Simulation summary

MoO2Cl2 adsorbed on bare Cu(110), coverage 0.93 per nm², reacted: split into MoO2Cl (on Cu) and Cl (on Cu), 1 Mo-Cl bond opened
functional: rev-vdW-DF2
remark: the same calculation in r2SCAN+rVV10 missed its lab check; other products may be lower
reactive adsorption energy from the gas (negative if exothermic): -2.31 eV